{"compound": "Au₃GeSr", "space_group": "P4/nmm", "method": "DFT-r2SCAN", "averaged Sr self-IFC [N/m]": 47, "averaged Au self-IFC [N/m]": 80, "averaged Ge self-IFC [N/m]": 131}
{"compound": "IOTm", "space_group": "P4/nmm", "method": "r2SCAN and r2SCAN+rVV10", "ε(0)": 12.2}